First-principles data

rhombohedral bismuth triselenide [R-3c], neutral oxygen interstitial defect, 30-site supercell | PBEsol | maximum host-atom displacement 0.635 Å
CdInSbS [R3m], (11-20) surface, 6.6 Å film | HSE06 | ionization energy 5.5 eV
monoclinic Ni<sub>3</sub>Cu<sub>7</sub> [C2/m], (010) facet, 7.1 Å thick layer | LDA | N(E) within ~0.2 eV of E<sub>F</sub> 0.775 states/eV per atom
monoclinic La<sub>6</sub>Co<sub>2</sub>N [C2/m], (010) facet, 5.7 Å thick layer | HSE06 (remark: doubtful: it includes the strain energy of another functional's geometry) | surface energy 0.7 J/m2
trigonal Pt<sub>3</sub>Bi<sub>4</sub>Te<sub>2</sub> [P31m] | PET-OMat-S (machine-learned potential) | V/N 28 A^3/atom
orthorhombic Ti<sub>2</sub>TaAl<sub>3</sub> [Cmmm], (010) facet, 5.9 Å thick layer | r²SCAN+SOC | surface energy 1.8 J/m2
copper sulphate, substitutional chlorine on the oxygen site (1-fold site) in a sheet, 1 out of 16 | SOGGA (remark: not the ground state) | total magnetization of the cell 3 Bohr magnetons | max. atomic spin moment m<sub>s</sub> 0.533 Bohr magnetons
trigonal Li<sub>2</sub>BaSrSb<sub>2</sub> [P-3m1], (11-20) facet, 7.2 Å thick layer | HISS | ionization energy 3.9 eV
hexagonal Zr<sub>6</sub>FeAl<sub>2</sub> [P-62m], neutral aluminum-site vacancy, 27-atom supercell, referenced to the pure elements | PBEsol | energy of formation 2.6 eV
rhombohedral Ir<sub>2</sub>CoPt [R3m], (11-20) facet, 5.4 Å thick layer | HSE06 | net spin moment 0.8 μB per atom
monoclinic AuCuSeS<sub>3</sub> [P2<sub>1</sub>/m] | HSE06 | a-axis length 4.691 Å | length of lattice vector b 6.981 Å | c-axis length 7.764 Å | mass per unit volume 5.737 g/cm^3 | avg. NN distance r<sub>NN</sub> 2.233 Å | β angle of the conventional unit cell 97.25 degrees
cubic MnRhCoGa [F-43m], (110) facet, 8.2 Å thick layer | HSE06 | N(E) within ~0.2 eV of E<sub>F</sub> 0.363 states/eV per atom | spin polarisation of the electronic states near the Fermi level 8.11 % | max. atomic spin moment m<sub>s</sub> 4.178 Bohr magnetons
Sn<sub>3</sub>S<sub>4</sub>Se<sub>2</sub>, substitutional phosphorus on the selenium site in a sheet, 25% P doping | HSE06 | computed highest occupied to lowest unoccupied eigenvalue gap 0.000 eV
rhombohedral VSe<sub>2</sub>H [R3m], 2D sheet, 2-layer-thick film | HSE06+D3(BJ) | computed direct gap E<sub>g</sub>,dir 2.557 eV
cinnabar (mercuric sulfide), substitutional palladium on the mercury site, 1 out of 12 | PBEsol+DMFT | max. long-lived d moment (PM state) 0.029 Bohr magnetons | largest instantaneous d-shell moment m<sub>inst</sub> 0.839 Bohr magnetons
monoclinic ZrSnS<sub>4</sub> [C2/c], 2D sheet, 1-layer | LDA (remark: doubtful: it includes the strain energy of another functional's geometry) | ΔH<sub>f</sub> -1.0 eV/atom